Calculated properties

With r²SCAN with independent particles and r²SCAN's gap, we obtain for Cs2TlBiH2 (Imm2) (gap: own, wavelength: 589, thickness: 500) an electronic permittivity by independent particles of 8.11. Calculations on Ba3Si2O4Te3 (R3m) with r²SCAN with independent particles and HSE06's gap yield an electronic permittivity by independent particles of 4.68, a Abbe number of 14.8, a spread of the onset of absorption between polarisations of 0.16 eV, a limiting solar efficiency of a film 500 nm thick of 1.1 % and an absorption coefficient at 589 nm of 0.00 per μm. With an independent-particle absorption spectrum (r²SCAN, shifted to HSE06's gap), we obtain for LuAcS3 (Pnma) an electronic permittivity by independent particles of 6.36, a long-wave birefringence by independent particles of 0.039, a long-wave refractive index by independent particles of 2.52, a spread of the onset of absorption between polarisations of 0.18 eV and a computed height of the onset of absorption above the band gap of 1.47 eV. With an independent-particle absorption spectrum (r²SCAN+D4, shifted to HSE06's gap), we obtain for WO2Cl2 (Fmm2) an electronic permittivity by independent particles of 4.47, a Abbe number of 11.8, a spread of the onset of absorption between polarisations of 0.23 eV, an absorption coefficient at 350 nm of 0.00 per μm and a computed height of the onset of absorption above the band gap of 0.03 eV.